First-principles data

crystal & symmetry & method & result \\
\hline
Al9CaRh2 & #141 & DFT-r2SCAN & nearest neighbours (Rh–Al) 2.58 Å; nearest neighbours (Ca–Al) 3.30 Å \\
Al9Co3Y2 & #15 & DFT-r2SCAN & nearest neighbours (Co–Al) 2.47 Å; nearest neighbours (Y–Al) 2.95 Å \\
CCaRh3 & #221 & DFT-r2SCAN & nearest neighbours (Rh–C) 2.07 Å; nearest neighbours (Ca–Rh) 2.92 Å \\
Co2Ge2MgY & #164 & DFT-r2SCAN & nearest neighbours (Co–Ge) 2.42 Å; nearest neighbours (Mg–Co) 2.58 Å; nearest neighbours (Y–Ge) 3.02 Å \\
O9Se3Zn & #9 & DFT-r2SCAN & nearest neighbours (Se–O) 1.59 Å; nearest neighbours (Zn–O) 1.97 Å \\
H5RhSr & #57 & DFT-r2SCAN & nearest neighbours (Rh–H) 1.59 Å; nearest neighbours (Sr–H) 2.46 Å \\
BaCuSrZn & #160 & r2SCAN+rVV10 & nearest neighbours (Cu–Zn) 2.55 Å; nearest neighbours (Sr–Zn) 3.24 Å; nearest neighbours (Ba–Cu) 3.36 Å \\
Ge3Sm2Zn6 & #189 & DFT-r2SCAN & nearest neighbours (Zn–Zn) 2.48 Å; nearest neighbours (Zn–Ge) 2.49 Å; nearest neighbours (Sm–Ge) 3.10 Å \\
Al4Rh5Ti & #123 & DFT-r2SCAN & nearest neighbours (Rh–Al) 2.56 Å; nearest neighbours (Ti–Rh) 2.72 Å \\
AuCl5 & Cmcm & r2SCAN+rVV10 & nearest neighbours (Cl–Cl) 2.27 Å; nearest neighbours (Au–Cl) 2.29 Å \\
AgCaLaSe3 & #63 & r2SCAN+rVV10 & nearest neighbours (Ag–Se) 2.61 Å; nearest neighbours (Ca–Se) 2.98 Å; nearest neighbours (La–Se) 3.00 Å \\
Pr2Y2BBr5 & C2/m & r2SCAN+rVV10 & nearest neighbours (Y–B) 2.52 Å; nearest neighbours (Pr–B) 2.71 Å; nearest neighbours (Y–Br) 2.88 Å; nearest neighbours (Pr–Br) 3.03 Å \\
CsBe2MnCl8 & P-1 & r2SCAN+U+rVV10 & nearest neighbours (Be–Cl) 1.95 Å; nearest neighbours (Mn–Cl) 2.34 Å; nearest neighbours (Cs–Cl) 3.46 Å \\
Cl3FPu2 & #12 & r2SCAN+rVV10 & nearest neighbours (Pu–F) 2.46 Å; nearest neighbours (Pu–Cl) 2.82 Å \\
Ca5Bi2 & C2/c & r2SCAN+rVV10 & nearest neighbours (Ca–Bi) 3.17 Å \\
InAl3Te4 & P63mc & r2SCAN+rVV10 & nearest neighbours (Al–Al) 2.56 Å; nearest neighbours (In–Al) 2.65 Å; nearest neighbours (Al–Te) 2.69 Å; nearest neighbours (In–Te) 2.81 Å \\
HfNi2Sn2 & P4/nmm & DFT-r2SCAN & nearest neighbours (Ni–Sn) 2.39 Å; nearest neighbours (Hf–Ni) 2.96 Å \\
AuCu3Ga4Y2 & #115 & DFT-r2SCAN & nearest neighbours (Cu–Ga) 2.34 Å; nearest neighbours (Au–Ga) 2.53 Å; nearest neighbours (Y–Ga) 3.14 Å \\
CsBaPSe4 & P21/m & r2SCAN+rVV10 & nearest neighbours (P–Se) 2.18 Å; nearest neighbours (Ba–Se) 3.24 Å; nearest neighbours (Cs–Se) 3.66 Å \\
AlNi3Pt12 & #123 & DFT-r2SCAN & nearest neighbours (Ni–Pt) 2.71 Å; nearest neighbours (Pt–Pt) 2.72 Å; nearest neighbours (Pt–Al) 2.73 Å \\
F12K6Mn & #148 & r2SCAN+U & nearest neighbours (Mn–F) 1.82 Å; nearest neighbours (F–F) 2.33 Å; nearest neighbours (K–F) 2.56 Å \\
Na10Se4S & I4/m & r2SCAN+rVV10 & nearest neighbours (Na–S) 2.85 Å; nearest neighbours (Na–Se) 2.91 Å \\
CaNa2O4Pu & #10 & DFT-r2SCAN & nearest neighbours (Pu–O) 2.17 Å; nearest neighbours (Ca–O) 2.35 Å; nearest neighbours (Na–O) 2.42 Å \\
Ce3LiNa4Se8 & #166 & r2SCAN+rVV10 & nearest neighbours (Ce–Se) 2.87 Å; nearest neighbours (Li–Se) 2.90 Å; nearest neighbours (Na–Se) 2.99 Å \\
BCo4La & #191 & DFT-r2SCAN & nearest neighbours (Co–B) 2.06 Å; nearest neighbours (Co–Co) 2.46 Å; nearest neighbours (La–Co) 2.95 Å \\
IrRuTaZn & #216 & DFT-r2SCAN & nearest neighbours (Ru–Zn) 2.67 Å; nearest neighbours (Ta–Ir) 2.67 Å; nearest neighbours (Ta–Ru) 2.67 Å \\
B6GdH3O12 & #161 & DFT-r2SCAN & nearest neighbours (H–O) 0.98 Å; nearest neighbours (B–O) 1.36 Å; nearest neighbours (Gd–O) 2.38 Å \\
CaMn2O5S2Sr3 & #119 & DFT-r2SCAN & nearest neighbours (Mn–O) 1.93 Å; nearest neighbours (Sr–O) 2.53 Å; nearest neighbours (Ca–S) 2.70 Å \\
Nb2SeBr3 & C2/m & r2SCAN+rVV10 & nearest neighbours (Nb–Se) 2.55 Å; nearest neighbours (Nb–Br) 2.62 Å \\
SnV5(PO4)6 & P1 & r2SCAN+U & nearest neighbours (P–O) 1.49 Å; nearest neighbours (V–O) 1.92 Å; nearest neighbours (Sn–O) 1.98 Å \\
N3YZr2 & #164 & DFT-r2SCAN & nearest neighbours (Zr–N) 2.30 Å; nearest neighbours (Y–N) 2.41 Å \\
Nb3O24P6Sb & #7 & DFT-r2SCAN & nearest neighbours (P–O) 1.49 Å; nearest neighbours (Nb–O) 1.93 Å; nearest neighbours (Sb–O) 2.12 Å \\